Simulation summary

Calculations on SrCaGe2N2 [P4mm] (1 + 1 superlattice) with MACE-MPA-0 (machine-learned potential) yield an incompressibility of 64 GPa.

Calculations on PdTa<sub>2</sub> [P4/nmm, #129] with PET-OMat-S (machine-learned potential) yield an incompressibility of 186 GPa.

Calculations on Pd2AlGa [P4/mmm] (2 + 2 superlattice) with hybrid DFT (HSE06) yield an incompressibility of 156 GPa.

With DFT-PBEsol, we obtain for ZnCsAs [P6<sub>3</sub>/mmc, #194] an incompressibility of 33 GPa.

Calculations on rock-salt InSe with hybrid DFT (HSE06) yield an incompressibility of 57 GPa. Experiment gives it a bulk modulus of 51.2 GPa (rock-salt, high-pressure phase, extrapolated to zero pressure, powder XRD).

Calculations on CoIr<sub>2</sub>Mn [P4/mmm, #123] with SevenNet-0 (machine-learned potential) yield an incompressibility of 231 GPa.

Calculations on HfZrN [P2/m] with SevenNet-l3i5 (machine-learned potential) yield an incompressibility of 186 GPa.

With SevenNet-l3i5 (machine-learned potential), we obtain for Nb6InSn [P-4m2] (2 + 2 superlattice) an incompressibility of 157 GPa.

Calculations on Nb<sub>4</sub>ZrHfN<sub>2</sub> [P4mm, #99] (superlattice, 1/1 stacking) with PET-OMAD-S (machine-learned potential) yield an incompressibility of 177 GPa.

With DFT (LDA), we obtain for NiSiGe [P4/nmm, #129] (superlattice, 1/1 stacking) an incompressibility of 145 GPa.

With PET-MAD-S 1.6+D3(BJ) (machine-learned potential), we obtain for Cs2PtH2 [I4/mmm] an incompressibility of 17 GPa.

With PET-OMat-S (machine-learned potential), we obtain for MgMoZrC [P6<sub>3</sub>mc, #186] an incompressibility of 95 GPa.

Calculations on SnAlAu [Pmmn, #59] (superlattice, 2/2 stacking) with DFT-PBEsol yield an incompressibility of 83 GPa.

Calculations on Sn<sub>2</sub>AuPdCu<sub>2</sub> [P4/nmm, #129] (superlattice, 2/2 stacking) with DFT-PBEsol yield an incompressibility of 121 GPa.

Calculations on AgTi<sub>2</sub>Zr<sub>2</sub> [Cmmm, #65] (superlattice, 1/1 stacking) with MACE-MPA-0 (machine-learned potential) yield an incompressibility of 99 GPa.

With PBEsol+U, we obtain for ScCsO<sub>2</sub> [R-3m, #166] an incompressibility of 103 GPa.